When the electron-attachment-induced cleavage of vapor-phase CrF2 into neutral CrF and the atomic fluorine anion is calculated with CCSD(T)//ωB97X-D3(BJ) (remark: not checked against measurements), the thermodynamic energy threshold E_thr at 0 K is 1.94 eV.
We ran CCSD(T)//ωB97X-D3(BJ) on the gas-phase dissociative electron attachment e⁻ + SiF(OEt) → Si(OEt) + F⁻ (remark: not checked against measurements) and found that its thermodynamic energy threshold E_thr at 0 K is 3.17 eV.
When the gas-phase dissociative ionization e⁻ + AuMe3(PMe3) → AuMe3⁺ + PMe3 + 2 e⁻ is calculated with r²SCAN-D4//ωB97X-D3(BJ) (remark: not checked against measurements), the thermodynamic energy threshold E_thr at 0 K is 9.76 eV.
We ran B2GP-PLYP-D3(BJ)//ωB97X-D3(BJ) on the gas-phase dissociative ionization e⁻ + HfF4(AsH3) → HfF4⁺ + AsH3 + 2 e⁻ (remark: not checked against measurements) and found that its thermodynamic energy threshold E_thr at 0 K is 14.68 eV.
When the gas-phase dissociative electron attachment e⁻ + Mo(vinyl)F5 → Mo(vinyl)F4⁻ + F is calculated with r²SCAN-D4//ωB97X-D3(BJ) (remark: not checked against measurements), the thermodynamic energy threshold E_thr at 0 K is 0.95 eV.
We ran r²SCAN-D4//ωB97X-D3(BJ) on the gas-phase ion-pair process e⁻ + Si2H5(NiPr2) → SiH2(NiPr2)⁺ + SiH3⁻ + e⁻ (parent molecule: (diisopropylamino)disilane) (remark: not checked against measurements) and found that its thermodynamic energy threshold E_thr at 0 K is 7.72 eV.
When the process RuH2F(g) + e⁻ → RuH2(g) + F⁺(g) + 2e⁻ is calculated with PBE0-D3(BJ)//ωB97X-D3(BJ) (remark: not checked against measurements; a species has a lower, rearranged form), the thermodynamic energy threshold E_thr at 0 K is 21.49 eV.
We ran r²SCAN-D4//ωB97X-D3(BJ) on the gas-phase dissociative electron attachment e⁻ + RhCp(CO)(PMe3) → RhCp(PMe3)⁻ + CO (remark: not checked against measurements) and found that its thermodynamic energy threshold E_thr at 0 K is 2.04 eV.
We ran PBE0-D3(BJ)//ωB97X-D3(BJ) on the gas-phase ion-pair process e⁻ + BCl(NH2) → BCl⁺ + NH2⁻ + e⁻ (remark: not checked against measurements) and found that its thermodynamic energy threshold E_thr at 0 K is 13.48 eV.
When the gas-phase ion-pair formation e⁻ + SnCl(OEt) → SnCl⁻ + OEt⁺ (rearranged) + e⁻ is calculated with ωB97M-V//ωB97X-D3(BJ) (remark: not checked against measurements), the thermodynamic energy threshold E_thr at 0 K is 8.35 eV.
We ran B2GP-PLYP-D3(BJ)//ωB97X-D3(BJ) on dissociative ionization of gaseous SbH2(SiH3) by electron impact to give rearranged SbH(SiH3)⁺, neutral H and 2 outgoing electrons (remark: not checked against measurements) and found that its thermodynamic energy threshold E_thr at 0 K is 10.79 eV.
When dissociative electron capture by gaseous GaHI to give GaH⁻ and atomic iodine is calculated with PBE0-D3(BJ)//ωB97X-D3(BJ) (remark: not checked against measurements), the thermodynamic energy threshold E_thr at 0 K is 1.66 eV.